Simulation summary

C10H11ClO3 (space group Cc) was studied in r2SCAN+rVV10, where its volume per atom equals 9.1 Å³/atom.